DFT results

Q: What does DD-PBE0 give for F on O's site in amorphous In-Ga-Zn oxide (In:Ga:Zn = 1:2:1) (at an O site originally bonded to Ga at 1.88 Å, Zn at 2.03 Å, Zn at 2.12 Å, In at 2.32 Å) (remark: a learned potential made the glass; not checked against measurements; one site in one model; includes a lasting rearrangement of the glass)?
A: The transition level below conduction band (+1/-1) is -0.05 eV.

Q: What does r²SCAN+rVV10 give for SiMe2(NMe2)2 adsorbed on bare Mo(110) (coverage 0.89 × 10¹⁴ cm⁻², molecular state) (remark: at best metastable, as a reacted form is lower in r2SCAN+rVV10)?
A: The net Bader charge on the adsorbate is -0.15 e and the work function change on adsorption is -1.79 eV.

Q: What does rev-vdW-DF2//r²SCAN+rVV10 give for the etch step HBr(g) → Br (on 1 Ga) + H (on 1 As) (HBr splitting its H-Br bond, starting over Ga and As) on bare GaAs(110) (1.35 nm² cell) (remark: not checked against measurements)?
A: The adsorption energy before reaction (negative if bound) is -0.34 eV, the reaction energy (from the separated reactants to the product) is -1.13 eV and the energy of the same dissociation (from the separated reactants to its lowest product found, which may be bonded otherwise than in the equation) is -1.30 eV.

Task: estimate the RPBE-D3(0) on r²SCAN+rVV10 geometries result for one H2 molecule on free-standing monolayer h-BN with a triangular nine-atom hole (six B and three N) whose 9 rim atoms each carry one H (remark: r2SCAN+rVV10 missed its lab check on the few such cases measured).
Answer: adsorption energy (in its physisorption well, negative if bound) -0.111 eV

Q: What does DFT-r2SCAN give for an O atom (bonded to 3 Ga; 3.09 Å from the defect) at interstitial H (charge +1; as a hydroxyl; nearest metals Ga at 2.4 Å, Ga at 2.4 Å, Ga at 2.9 Å, Ga at 3.1 Å and Ga at 3.7 Å) in gallium zinc oxide (amorphous, 1 Ga per 1 Zn) (remark: such values missed their lab check; a learned potential made the glass)?
A: The quadrupole coupling C_Q of ¹⁷O is 5.70 MHz and the field-gradient asymmetry η is 0.09.

Task: estimate the r²SCAN+rVV10 result for cubic rocksalt (B1) AlN with magnesium and titanium substituting 12.5% and 12.5% of the cations, respectively (cell and ions relaxed to zero stress, single Al₃₆Mg₆Ti₆N₄₈ SQS cell).
Answer: mean Bader charge of Al 2.54 e, mean Bader charge of Ti 2.10 e, mean Bader charge of Mg 1.71 e and mean Bader charge of N -2.38 e

Task: estimate the r²SCAN+rVV10//rev-vdW-DF2 result for the reaction SiH4* → SiH3* + H* on Si-terminated C54-TiSi2(111) precovered with 10.3 Cl per nm² (1.36 nm² cell) (remark: the same calculation in rev-vdW-DF2 missed its lab check on clean surfaces' barriers; the surface itself rearranges; the layer rearranges into a lower form than its reference; an adsorbed state may be short-lived; the layer has a lower arrangement that the search missed; counts from the reactant's rearranged layer; the top may be too high, as its layer is in a higher form than the reactant's; may include a further rebuilding of the surface).
Answer: reverse activation barrier from the separately adsorbed products 0.83 eV

Q: What does PBE0-D3(BJ)//ωB97X-D3(BJ) give for gaseous Sn(NH2)3 (name: triamidotin) (remark: not checked against measurements)?
A: The vertical ionization energy is 7.43 eV, the vertical electron affinity is 1.27 eV, the adiabatic electron affinity is 1.86 eV and the anion vertical detachment energy is 2.20 eV.

Q: What does ωB97M-V/SMD//B3LYP-D4 give for the breaking of the Ge-O bond in a cluster model of GeO₂, Ge(OH)₃-OGe(OH)₃, on reaction with F⁻ in the aqueous phase (associative attack at 1 molar etchant, with 3 more water molecules included explicitly) (remark: this method missed its lab check)?
A: The electronic energy of the reactant complex relative to the separated reactants is -86.7 kJ/mol, the electronic energy of the first transition state relative to the separated reactants (Ge-F forms) is -78.5 kJ/mol, the electronic energy of the intermediate relative to the separated reactants (adduct) is -95.0 kJ/mol, the electronic energy of the second transition state relative to the separated reactants (Ge-O breaks) is -43.0 kJ/mol and the electronic energy of the product complex relative to the separated reactants is -90.5 kJ/mol.

Q: What does RPBE//rev-vdW-DF2 give for the reaction CH3C(O)CHCHCHC* + O* → CH2C(O)CHCHCHC* + OH* on Rh(211) (remark: not checked against measurements)?
A: The reaction energy (each species adsorbed separately) is 0.21 eV.

Q: What does RPA on r²SCAN's orbitals give for Li_i in CDO (SiCOH), CH3/Si = 2/3 (charge state q = +1, arithmetic mean over cells) (remark: not checked against measurements; the glass is a bond-switching model; from 1 of 4 cells)?
A: The change from r2SCAN in the barrier to migrate 10 Å from its lowest site is 0.01 eV.

Q: What does r²SCAN on a learned potential's geometries give for one additional C atom incorporated in an amorphous Ti₄₂Si₈N₅₀ matrix (mean value for the set of cells) (remark: a learned potential made the glass; too high, as those sites weren't relaxed in DFT)?
A: The median energy of its other sites above the most stable is 3.25 eV.

Task: estimate the DFT-r2SCAN result for N on O's site in amorphous Ga-Zn oxide (Ga:Zn = 5:1) (at an O site originally bonded to Ga at 1.84 Å, Ga at 1.92 Å, Ga at 1.96 Å) (remark: a learned potential made the glass; not checked against measurements, and a related check on crystals missed; a single hole may be bound too weakly; one site in one model).
Answer: transition level below conduction band (+1/0) 1.77 eV, transition level below conduction band (0/-1) 0.99 eV, transition level above valence band (+1/0) 0.61 eV and transition level above valence band (0/-1) 1.40 eV

Q: What does r²SCAN molecular dynamics give for one impact of a neutral 4 eV Xe atom on pristine platinum (111) surface (45° off-normal incidence, aimed along a line 1.17 Å from one top-layer Pt atom and 1.94 Å from another, substrate temperature 0 K, depths relative to the highest substrate atom, negative above it) (remark: one trajectory, not a mean)?
A: The gain in potential energy (at 149.3 fs) is 1.82 eV, the gain in potential energy (at 179.3 fs) is 1.25 eV, the gain in potential energy (at 215.3 fs) is 1.14 eV, the gain in potential energy (at 251.3 fs) is 1.05 eV, the gain in potential energy (at 323.3 fs) is 0.73 eV and the gain in potential energy (at 359.3 fs) is 0.57 eV.

Q: What does B3LYP-D4/C-PCM give for Si–N bond cleavage in Si(OH)₃-N(CH₃)₂ (a cluster model of SiCN) by OH⁻ in aqueous solution (associative attack at 1 molar etchant, with 3 more water molecules included explicitly) (remark: this method missed its lab check; ωB97M-V's Si-N barriers are far below those from measured etch rates)?
A: The Gibbs energy rise at 25 °C (between the two points that set ωB97M-V's barrier) is 68.7 kJ/mol.

Task: estimate the CCSD(T)//ωB97X-D3(BJ) result for the IrF₂⁺ + Cl + 2e⁻ channel in electron ionization of gaseous IrF₂Cl (remark: not checked against measurements).
Answer: thermochemical threshold energy at 0 K 13.02 eV

Task: estimate the rev-vdW-DF2 result for the band of the Ge-H stretch of GeH bonded to three Ge (2 modes per cell) at the reacting site after the step SiH3CH3(g) → SiH2CH3* + H* (at two bonded surface atoms (bare Ge and bare Ge)) on otherwise H-passivated (110) surface of Ge (lateral cell size 1.4 nm²) (remark: not checked against measurements; the product may have lower forms).
Answer: infrared intensity (per cell, field normal to the surface) 24 km/mol

Q: What does r²SCAN on r²SCAN+rVV10 geometries give for an O atom (in C2HF3O2; bonded to C, and to Si of the surface) of reacted CF3COOH (inserted into a surface Si-Si bond) on Si(100)-(2×1):Cl with Cl–Si–Si–Cl dimers (θ = 0.85 nm⁻²) (remark: other products may be lower)?
A: The Bader charge of O (ground state) is -1.38 e, the Bader charge of O (with the core hole, counting its charge) is -0.82 e and the adsorbate's gain of Bader electrons with the core hole (which overstates the charge transfer) is 0.31.

Task: estimate the HISS result for an N vacancy near the interface of pseudomorphic Al0.25Ga0.75N on GaN(0001) (4.1 Å into the Al0.25Ga0.75N from interface 2, the N face, (000-1), of GaN against Al0.25Ga0.75N, at a site bonded to 1 Al + 3 Ga) (remark: one site in one model; a metastable level in HSE06; the same calculation in HSE06 missed its lab check).
Answer: transition level above valence band of GaN (+3/+2) 0.86 eV and transition level above valence band of GaN (+2/+1) 0.81 eV

Task: estimate the HSE06 on r²SCAN geometries result for an O atom (bonded to 5 Zn; 2.52 Å from the defect) at interstitial H (charge -1; as H on metal; nearest metals Zn at 1.7 Å, Zn at 1.9 Å, Zn at 2.1 Å, Ga at 2.7 Å and Zn at 2.7 Å) in low-density amorphous structure of InGaZnO₄ at 5.53 grams per cubic centimetre (remark: such values missed their lab check; a learned potential made the glass; usually not the lowest form at this charge).
Answer: quadrupole coupling C_Q of ¹⁷O 3.29 MHz

Task: estimate the DFT-PBEsol result for Ga replacing Si (Ga_Si) in alpha-MoSi₂ (space group I4/mmm, No. 139) (remark: not checked against measurements).
Answer: relaxation volume 2.1 Å³, slope of the formation energy with tensile biaxial strain in the (001) plane 5 meV/% and slope of the formation energy with tensile strain under uniaxial stress along [100] 2 meV/%

Q: What does r²SCAN + Landauer transport give for the CsCl-type RuAl(110)/14.3 O atoms per nm²/CsCl-type RuAl(110) junction (from bottom to top, no twist between close-packed directions) (remark: this method missed its lab check on sharp joins of pure metals; an idealized interface; it has moments that may be an artifact; a lower structure may exist)?
A: The specific resistance of one spin channel alone (spin up) is 13.2 fΩ m² and the specific resistance of one spin channel alone (spin down) is 16.3 fΩ m².

Q: What does ωB97M-V//ωB97X-D3(BJ) give for gaseous IrCl3 (name: iridium trichloride)?
A: The Ir 5d share of the orbital emptied by vertical ionization is 68 %, the Cl 3p share of the orbital emptied by vertical ionization is 32 % and the root-mean-square radius of the orbital emptied by vertical ionization is 1.6 Å.

Q: What does harmonic transition-state theory on rev-vdW-DF2 give for CCCHCC* dissociation into CCHCC* and C* on Ru(10-11) (remark: this method missed its lab check on barriers)?
A: The log10 of the forward rate constant in s⁻¹ (200 °C) is 3.9, the log10 of the forward rate constant in s⁻¹ (300 °C) is 5.5, the log10 of the forward rate constant in s⁻¹ (400 °C) is 6.6 and the log10 of the backward rate constant in s⁻¹ (300 °C, per site at unit coverages) is -0.9.